RhAl (space group Pm-3m), Al on Rh's site paired with one Rh vacancy | DFT (PBEsol) (remark: not checked against measurements) | complex binding energy for Rh vacancy and Al on Rh's site (energy cost of separating the pair): 0.16 eV
a-InGaZnO (In:Ga:Zn = 4:1:1), O atom (neighbours Ga at 1.90 Å (which has 5 O), In at 2.12 Å (5 O), In at 2.17 Å (5 O), In at 2.35 Å (5 O); 3.16 Å from the defect) at an O vacancy (charge +2; the missing O was bonded to 2 In and 2 Zn; nearest metals In at 2.0 Å, Zn at 2.4 Å, In at 2.7 Å, Zn at 2.8 Å and In at 3.4 Å), broadening of 1 eV, energy axis shifted so the ZnO peak matches experiment | LAK with a full core hole on r2SCAN geometries (remark: not checked against measurements; a learned potential made the glass; includes a lasting rearrangement of the glass) | O K-edge XAS peak cross-section (1st of 3 peaks): 0.95 Mb | cross section at the 2nd of 3 maxima in the O K-edge NEXAFS: 0.64 Mb | peak absorption cross section σ_peak at the oxygen K edge (3rd peak out of 3): 0.66 Mb
Mo on Hf's site in a stack of monoclinic HfO2(010) between Mo(110) electrodes, 2.2 Å from the electrode's outer plane at interface 1, at a site bonded to 1 Mo + 5 O, 9.4×10¹³ per cm² | LAK (remark: one site in one model; includes a wider rearrangement of the stack; not checked against measurements) | formation energy at the electrode's Fermi level (against bcc Mo and hcp Hf): 3.39 eV
polar orthorhombic (Pca21) Hf0.5Zr0.5O2 with Y on 12.5% of the cation sites and Ta on 12.5% of the cation sites, stress-free, one quasi-random Hf12Zr12Y4Ta4O64 cell, uniform polarization reversal through the tetragonal structure | DFT (PBEsol) (remark: the same calculation in r2SCAN+rVV10 missed its lab check; real films switch at far lower fields) | intrinsic coercive field from the maximum slope of the switching path, forward: 11.1 MV/cm | intrinsic E_c from the steepest slope of the path (backward): 12.1 MV/cm
diamond cubic Si (space group Fd-3m), S on Si's site next to interstitial Cl, charge 0, spin 1/2, about Cs symmetry, nucleus: Si with 4 Si at 2.34 to 2.36 Å, 3.44 Å from the atom with the most spin, mean of 2 alike | hybrid DFT (HSE06) (remark: the isotropic part lacks core polarization) | ²⁹Si principal hyperfine coupling constant (smallest in magnitude): -21.9 MHz | intermediate-magnitude principal value of the ²⁹Si hyperfine tensor: -24.4 MHz | largest-magnitude principal value of the ²⁹Si hyperfine tensor: -26.1 MHz
amorphous In-Ga-Zn oxide (In:Ga:Zn = 5:1:3), O atom (bonded to 1 In and 3 Zn at 2.04 to 2.12 Å), defect-free, quenched sample 3 | HSE06 on r2SCAN geometries (remark: such values missed their lab check; a learned potential made the glass) | ¹⁷O C_Q: 2.26 MHz
Co(iPr-amd)2 adsorbed on Co(0001), iPr-amd: N,N'-diisopropylacetamidinate | optB88-vdW//rev-vdW-DF2 (remark: the same calculation in rev-vdW-DF2 missed its lab check) | ΔE_ads (negative for stable adsorption): -3.23 eV | E_form using solid Co and CH4, NH3 and H2 gases as references: 11.66 eV
3C-SiC, vanadium substituting for Si, charge +1, defect conc. 1E20 cm-3, w/o free-carrier scattering | HSE06 (partly with r2SCAN force constants) + T-matrix and Boltzmann transport (remark: the same calculation in r2SCAN missed its lab check on dopants that give free carriers; from a small supercell, whose images affect the defect strongly) | average phonon-defect scattering rate at 2 THz due to the mass difference only: 0.047 ns⁻¹ | average phonon-defect scattering rate at 3 THz due to the mass difference only: 0.28 ns⁻¹ | average phonon-defect scattering rate at 4 THz due to the mass difference only: 1.1 ns⁻¹ | average phonon-defect scattering rate at 6 THz due to the mass difference only: 12 ns⁻¹ | average phonon-defect scattering rate at 8 THz due to the mass difference only: 71 ns⁻¹ | average phonon-defect scattering rate at 12 THz due to the mass difference only: 36 ns⁻¹
P21/c HfO2 co-doped with 12.5% Ta on the cation sublattice and 6.25% N on the anion sublattice, stress-free, Hf28Ta4O60N4 SQS supercell, one configuration | DFT (r2SCAN) (remark: not checked against measurements) | orientationally averaged ε_∞: 4.89
bare Cu(111), F atom (bonded to I, and to Cu of the surface; F-I 2.01 Å, F-surface Cu 2.27 Å; one of 2 alike) of intact adsorbed IF5, coverage 1.14 per nm² | r2SCAN ΔSCF on r2SCAN+rVV10 geometries (remark: its lab check passed, but had no case like this; partly dissociated, with a bond stretched by over 18%) | F 1s core-level binding energy (CLBE, Fermi-level reference, aligned to one measured peak): 683.70 eV
aqueous equilibrium [Ba(H2O)9]²⁺ + C2H4O7P2⁴⁻ ⇌ [Ba(C2H4O7P2)(H2O)4]²⁻ + 5 H2O, ligand, in any protonation state: 1-hydroxyethane-1,1-diphosphonate | ωB97M-V/SMD//B3LYP-D4 with 12 explicit outer waters (remark: this method missed its lab check; the method's mean absolute error on like measurements is 1.8 log units) | binding constant expressed as log10 K at 25 °C: 2.2 | standard free energy of reaction (ΔG°_r, 25 °C): -12.7 kJ mol⁻¹
amorphous InGaZnO4 (cooled at 270 K/ps), O atom (neighbours Ga at 1.86 Å (which has 5 O), Ga at 1.86 Å (3 O), Ga at 2.16 Å (5 O); 3.13 Å from the defect) at an O vacancy (charge 0; the missing O was bonded to 1 In and 2 Ga; nearest metals Ga at 1.4 Å, Ga at 1.5 Å, In at 2.3 Å, In at 3.3 Å and In at 3.7 Å) | DFT (r2SCAN) (remark: not checked against measurements; a learned potential made the glass; includes a lasting rearrangement of the glass; with the core hole its sign may differ) | initial-state contribution to the O 1s binding energy shift from the average over O atoms in the defect-free film: 0.11 eV | initial-state oxygen 1s core-electron binding energy minus that of the same atom without the defect: 0.77 eV
gaseous MoOF2, name: difluorooxomolybdenum | ωB97M-V without VV10//ωB97X-D3(BJ) (remark: not checked against measurements) | mean static electronic polarizability ⟨α⟩: 5.75 Å^3
silylation channel of the gas-phase SiHCl3 + Si2Cl6 reaction leading to SiHCl2SiCl3 + SiCl4 | transition-state theory with Eckart tunneling on r2SCAN-D4//ωB97X-D3(BJ) (remark: not checked against measurements) | common logarithm of the high-pressure limiting rate coefficient in cm³ molecule⁻¹ s⁻¹ at 100 °C: -56.1 | common logarithm of the high-pressure limiting rate coefficient in cm³ molecule⁻¹ s⁻¹ at 200 °C: -47.5 | common logarithm of the high-pressure limiting rate coefficient in cm³ molecule⁻¹ s⁻¹ at 300 °C: -41.8 | common logarithm of the high-pressure limiting rate coefficient in cm³ molecule⁻¹ s⁻¹ at 400 °C: -37.8
one Pb atom on free-standing monolayer 1H-MoS2 with one Mo vacancy | RPBE on r2SCAN+rVV10 geometries (remark: not checked against measurements; assumes that the spin changes freely; leaving the opening costs more) | E_b for penetration through the sheet, from the landing site: 1.43 eV
Zr2Ni3Si4 (space group Cmce, No. 64), at the r2SCAN equilibrium geometry, lattice constants ordered a < c < b | r2SCAN + Boltzmann transport with a constant relaxation time (remark: this method missed its lab check on Hall coefficients for a constant mean free path; a component's sign depends on the scattering that is assumed; so anisotropic that a polycrystal's value can lie far from the mean) | low-field Hall coefficient R_0 for H ∥ a at T = 295 K: 15.3 ×10⁻¹⁰ m³/C | 295 K ordinary Hall coeff. (low field, B along b, − for electrons, + for holes): 3.25 ×10⁻¹⁰ m³/C | ordinary Hall resistivity per unit field ρ_H/B at 295 K for weak B along c (negative for electron-like conduction): 1.14 ×10⁻¹⁰ m³/C | ordinary R_H at 295 K (low-field limit, directional average, negative if electron-like): 6.57 ×10⁻¹⁰ m³/C
amorphous In-Ga-Zn oxide (In:Ga:Zn = 4:2:3), H atom (neighbours In at 1.78 Å (which has 4 O), Zn at 1.82 Å (4 O); nearest O at 2.38 and 2.56 Å) at interstitial H (charge -1; as H on metal; nearest metals In at 1.8 Å, Zn at 1.8 Å, Ga at 2.8 Å, In at 2.9 Å and Zn at 3.0 Å) | LAK on r2SCAN geometries (remark: such values missed their lab check, which had only other elements; a learned potential made the glass; usually not the lowest form at this charge) | ²H QCC (C_Q): 0.064 MHz | electric field gradient asymmetry parameter: 0.15
non-crystalline In-Zn oxide of metal composition In:Zn = 1:1, In atom (bonded to 5 O at 2.02 to 2.30 Å) (the higher in coupling of 2 such), pristine structure from quench run 1 | LAK on r2SCAN geometries (remark: such values missed their lab check, which had only other elements; a learned potential made the glass) | ¹¹⁵In quadrupolar coupling constant C_Q: -179 MHz
atomic H on the Si-terminated tetragonal WSi2(112) surface, most favorable site, 1.2 H atoms nm⁻² | r2SCAN+rVV10 on rescaled rev-vdW-DF2 geometries (remark: the same calculation in rev-vdW-DF2 missed its lab check on pure metals) | H binding energy on the surface relative to half a gas-phase H2 molecule (negative if exothermic): -0.75 eV
wurtzite ZnO (space group P63mc), N on O's site next to interstitial Zn, charge +1, atom: O with 5 Zn at 2.01 to 2.32 Å, 2.3 Å from the defect | PBEsol ΔSCF on r2SCAN geometries (remark: such values missed their lab check) | O 1s BE shift vs. pristine crystal: 0.53 eV
wurtzite-structure GaN with 25% of its cation sites occupied by Sc, uniform switching path through layered-hexagonal, (0001) film, ε_biax = 0%, one quasirandom Ga36Sc12N48 cell | DFT (PBEsol) | spontaneous polarisation along c, taken as half the switched charge: 121.5 μC/cm2
the gas-phase ligand exchange Ir(acac)(CO)2 + Al(C2H5)3 → Ir(C2H5)(CO)2 + Al(C2H5)2(acac), acac: acetylacetonate | ωB97X-D3(BJ) | entropy of activation at 298 K with respect to the free reactants (singlet channel, 1 bar standard state): -215.7 J/(mol K) | zero-point vibrational energy contribution to the enthalpy of activation from separated reactants along the singlet path: 5.1 kJ mol⁻¹
Mo_Zr in free-standing monolayer 1T-ZrSe2 | r2SCAN+rVV10 (remark: such values missed their lab check) | trap level E_t − E_v (+1/+2): -0.44 eV | trap depth E_c − E_t (+1/+2): 1.28 eV | absolute (+2/+1) transition level (vacuum level = 0): -6.43 eV | trap level E_t − E_v (−1/0): 0.19 eV | trap depth E_c − E_t (−1/0): 0.65 eV | absolute (0/-1) transition level (vacuum level = 0): -5.80 eV
breakdown of Al(CH3)2F already adsorbed on Al/Ir-terminated IrAl(110) into Al(CH3)F* and CH3* | optB88-vdW//rev-vdW-DF2 (remark: the same calculation in rev-vdW-DF2 missed its lab check) | E_TS − E_IS, with the adsorbed reactant as initial state: 0.28 eV | apparent activation energy relative to the gas-phase reactant: -1.73 eV
c-BN, C_B, charge-neutral paramagnetic centers with 1 unpaired electron, N_def = 1×10^20 cm^-3 | r2SCAN + T-matrix and Boltzmann transport (remark: this method missed its lab check; leaves out scattering by the defect's spin or reorientation) | average rate of phonon scattering by defects at 3 THz: 0.040 ns⁻¹ | average rate of phonon scattering by defects at 4 THz: 0.13 ns⁻¹ | average rate of phonon scattering by defects at 6 THz: 0.76 ns⁻¹ | average rate of phonon scattering by defects at 8 THz: 3.0 ns⁻¹ | average rate of phonon scattering by defects at 12 THz: 29 ns⁻¹ | average rate of phonon scattering by defects at 16 THz: 67 ns⁻¹
surface reaction [Mo((CH3)3CN)(N(CH3)2)]_ad → [Mo(N(CH3)2)]_ad + [(CH3)3CN]_ad on the (110) facet of Mo | optB88-vdW//rev-vdW-DF2 (remark: this method puts whole depositions too far uphill) | reaction energy E_rxn, non-interacting separate adsorbates: -0.13 eV
bare Ru(0001), ordered monolayer of the carboxylic acid C7H6O2 (R-COOH → RCOO* + ½ H2, R = phenyl), 3.17 molecules per nm², 1 per cell | rev-vdW-DF2 | average number of bonds to the surface: 2 per molecule | mean bonding distance between oxygen in the molecule and ruthenium in the surface: 2.09 angstrom
a-InGaZnO (In:Ga:Zn = 5:1:6), Zn atom (bonded to 4 O; 2.41 Å from the defect) at interstitial H (charge -1; as a hydroxyl; nearest metals Zn at 2.4 Å, Zn at 2.5 Å, In at 2.7 Å, Zn at 2.9 Å and Zn at 3.3 Å) | DFT (r2SCAN) (remark: such values missed their lab check; a learned potential made the glass; it may ionize in a larger cell; metals trap two of the electrons, and in HSE06 such forms are almost never as stable as charge +1) | zinc-67 quadrupolar coupling C_Q: 18.0 MHz | electric field gradient asymmetry parameter: 0.19
isolated slab with 4 metal-atom layers built from bulk ferroelectric Pca21 Hf0.5Zr0.5O2 in the (101) orientation, c-axis polarization, plane-by-plane Hf/Zr alternation, 1×2 surface supercell, 1 extra O²⁻ on the positive surface and as many missing from the negative surface per 74 Å² | r2SCAN+rVV10 (remark: not checked against measurements; it may have no barrier to the lower form; only metastable) | ⟨M–O⟩ bond length of 2-coordinated O at the positive polar (P⁺) termination: 1.99 angstrom | mean net Bader charge of O coordinated to 2 metal atoms at the positive polar face: -1.22 e | ⟨M–O⟩ bond length of 3-coordinated O at the positive polar (P⁺) termination: 2.16 angstrom | mean net Bader charge of O coordinated to 3 metal atoms at the positive polar face: -1.31 e | ⟨M–O⟩ bond length of 4-coordinated O at the positive polar (P⁺) termination: 2.21 angstrom | mean net Bader charge of O coordinated to 4 metal atoms at the positive polar face: -1.29 e
CH3CHC(O)CHCHCHC(a) → CH3CHC(O)CCHCHC(a) + H(a) on the Ir(111) facet | harmonic transition-state theory on optB88-vdW//rev-vdW-DF2 (remark: the same calculation in rev-vdW-DF2 missed its lab check on barriers) | log10 of the forward rate constant in s⁻¹ at 200 °C: 5.5 | log10 of the forward rate constant in s⁻¹ at 300 °C: 6.9 | log10 of the forward rate constant in s⁻¹ at 400 °C: 7.8 | log10 of the reverse rate constant in s⁻¹ at 300 °C, per site at unit coverages: 7.0
a proton bound to O at the 180° domain wall on (100) in tetragonal PbTiO3, with a and b clamped to SrTiO3, charge +1, defect at (0.5, 0, 0.5) of the non-polar parent's cell, one defect per 65 Å² of wall, wall moving held flat | r2SCAN on r2SCAN+rVV10 geometries (remark: not checked against measurements; uncorrected for its images' field, which can attract the wall) | energy barrier for the DW to step through the point defect, easy direction of motion: 0.452 eV | energy barrier for the DW to step through the point defect, hard direction of motion: 0.452 eV | overall activation energy for the domain wall to cross the defect, easier direction: 0.571 eV | overall activation energy for the domain wall to cross the defect, harder direction: 0.572 eV
Mg-V co-doped wurtzite AlN with 4.17% Mg and 2.08% V on the cation sites, zero pressure, single Al45Mg2VN48 SQS realization, uniform (no nucleation or domain walls) switching through the layered hexagonal structure | DFT (r2SCAN) (remark: not checked against measurements) | energy barrier for polarization reversal: 203.4 meV per formula unit | energy of the polarization-reversed state with respect to the starting state, for a fixed dopant arrangement: 0.8 meV per formula unit | spontaneous polarisation along c, taken as half the switched charge: 133.3 μC/cm2